First-principles data

At the HSE06 level, a vacancy on the Si sublattice near the nitrided SiO2/4H-SiC interface on the polar faces (0.6 Å into the 4H-SiC from interface 1, the Si face, (0001), of 4H-SiC against nitrided SiO2, at a site bonded to 3 C + 1 N) (remark: one site in one model; one charge is only metastable; this method missed its lab check) shows a vertical level above valence band of 4H-SiC (charge -4 to -3) of 3.08 eV, a relaxation energy after the vertical transition (charge -4 to -3) of 0.42 eV and a mass-weighted displacement ΔQ between the charge states (-3/-4) of 1.1 amu^½ Å.

At the HSE06 level, interstitially incorporated C close to where the Al2O3 film meets the 4H-SiC(0001) substrate (0.7 Å into the amorphous Al2O3 from interface 1, the Si face, (0001), of 4H-SiC against Al2O3, bonded to 1 C + 3 Si at charge +2, bonded to 4 Si at charge -2) (remark: one site in one model; a metastable level; includes a wider rearrangement of the stack; the defect moves or rebonds away from this site; not converged with the cell's size; this method missed its lab check; includes rebonding) shows a vertical level above valence band of 4H-SiC (charge -1 to -2) of 2.30 eV, a relaxation energy after the vertical transition (charge -1 to -2) of 1.30 eV, a vertical level above valence band of 4H-SiC (charge -2 to -1) of -0.06 eV, a relaxation energy after the vertical transition (charge -2 to -1) of 1.06 eV and a mass-weighted displacement ΔQ between the charge states (-1/-2) of 2.8 amu^½ Å.